Computed values

r²SCAN+rVV10 gives Fd-3m Bi2Ru2O7(111) on top of P6_3/mmc BN(0001) a shortest distance across of 2.93 Å and an interface dipole of 0.397 eV.